Calculated properties

* SiH3N(CH3)2(ads) on NbSi2(10-12) (Si-term., 7.8 CH3/nm² preadsorbed), 1.53 nm² cell: rev-vdW-DF2 (remark: the surface itself rearranges; may include a further rebuilding of the surface) r(C–N) within the adsorbate 1.46 Å, r(N–Si) within the adsorbate 1.73 Å, r_max(Si–H), adsorbate-internal bonds 1.50 Å